Simulation summary

- Ti substituting for Al at the Σ3 (112)[11̄0] symmetric tilt grain boundary in CsCl-type RuAl, 2.29 solute atoms/nm²: LAK + Landauer transport (remark: the same calculation in r2SCAN missed its lab check on pure metals' clean boundaries; may not be converged) specific resistance added to the clean boundary's 0.013 fΩ m², specific resistance 0.710 fΩ m², mean electron reflection probability 49.2 %, Landauer conductance per area 0.6933 ×10¹⁵ S/m²
- Co at the symmetric Σ11 (113)[11̄0] tilt GB in face-centered cubic Ir, taking the place of iridium atoms, 8.16 solute atoms per square nanometre: LDA + Landauer transport (remark: the same calculation in r2SCAN missed its lab check on pure metals' clean boundaries; what a magnetic solute adds depends strongly on the functional; may not be converged) specific resistance added to the clean boundary's 0.109 fΩ m², specific resistance 0.385 fΩ m², mean electron reflection probability 44.2 %, Landauer conductance per area 1.147 ×10¹⁵ S/m²
- Cl at the (11-21)[1-100] symmetric tilt grain boundary in hcp Ru, substituting for Ru, 4.77 solute atoms per nm²: LAK + Landauer transport (remark: the same calculation in r2SCAN missed its lab check on pure metals' clean boundaries; the solute changed the boundary's structure) specific resistance added to the clean boundary's 0.234 fΩ m², specific resistance 0.632 fΩ m², mean electron reflection probability 49.9 %, Landauer conductance per area 0.7889 ×10¹⁵ S/m²
- Co at the Σ13 (431)[-111] symmetric tilt grain boundary in fcc Cu, substituting for Cu, 3.07 solute atoms per nm²: PBEsol + Landauer transport (remark: the same calculation in r2SCAN missed its lab check on pure metals' clean boundaries; the functionals differ widely on the added resistance; what a magnetic solute adds depends strongly on the functional; may not be converged) specific resistance added to the clean boundary's 0.303 fΩ m², specific resistance 0.444 fΩ m², mean electron reflection probability 34.0 %, Landauer conductance per area 0.7648 ×10¹⁵ S/m²
- Ti solute at a symmetric Σ11 (332)/[11̄0] tilt boundary in BCC Mo, taking the place of molybdenum atoms, 1.07 solute atoms per square nanometre: LAK + Landauer transport (remark: the same calculation in r2SCAN missed its lab check on pure metals' clean boundaries; the solute hardly binds there; the solute's site lies off the boundary plane; may not be converged) specific resistance added to the clean boundary's -0.019 fΩ m², specific resistance 0.938 fΩ m², mean electron reflection probability 52.1 %, Landauer conductance per area 0.5548 ×10¹⁵ S/m²
- C substituting for Si at the Σ3 (112)[1-10] symmetric tilt grain boundary in fluorite CoSi2, 2.89 solute atoms per nm²: r²SCAN + Landauer transport (remark: this method missed its lab check on pure metals' clean boundaries; the solute changed the boundary's structure; may not be converged) specific resistance added to the clean boundary's 0.99 fΩ m², specific resistance 2.70 fΩ m², mean electron reflection probability 68.7 %, Landauer conductance per area 0.2543 ×10¹⁵ S/m²
- interstitial O at the 104° (2 3̄ 5)/(1̄ 0 1̄) asymmetric grain boundary in MnP-type NiSi, ML-potential energy ranking 80 of 156 (1 = lowest energy), solute loading 0.79 atoms per nm²: LAK + Landauer transport (remark: the same calculation in r2SCAN missed its lab check on pure metals' clean boundaries; may depend on the cell's size; may not be converged) specific resistance added to the clean boundary's 0.19 fΩ m², specific resistance 2.20 fΩ m², mean electron reflection probability (incident from the (2 -3 5) grain) 55.2 %, mean electron reflection probability (incident from the (-1 0 -1) grain) 58.3 %, Landauer conductance per area 0.2575 ×10¹⁵ S/m²
- C in fcc Rh (at the Σ7 (321)[1̄11] STGB), interstitial dopant, areal concentration 3.7×10¹⁸ m⁻²: PBEsol + Landauer transport (remark: the same calculation in r2SCAN missed its lab check on pure metals' clean boundaries; may not be converged) specific resistance added to the clean boundary's 0.001 fΩ m², specific resistance 0.508 fΩ m², mean electron reflection probability 53.8 %, Landauer conductance per area 1.060 ×10¹⁵ S/m²
- Si substituting for Ti at the asymmetric 82° grain boundary (-1 3 -2)/(-1 0 1) in C54 TiSi2, lowest arrangement found, 4.97 antisite atoms per nm², with a the shortest axis and c the longest: r²SCAN + Landauer transport (remark: this method missed its lab check on pure metals' clean boundaries; includes any change in the boundary's own structure) specific resistance added to the clean boundary's 0.53 fΩ m²
- Ti substituting for Al at the Σ3 (112)[11̄0] symmetric tilt grain boundary in CsCl-type NiAl, 1.24 solute atoms/nm²: PBEsol + Landauer transport (remark: the same calculation in r2SCAN missed its lab check on pure metals' clean boundaries; may not be converged) specific resistance added to the clean boundary's 0.136 fΩ m², specific resistance 0.416 fΩ m², mean electron reflection probability 30.5 %, Landauer conductance per area 0.7315 ×10¹⁵ S/m²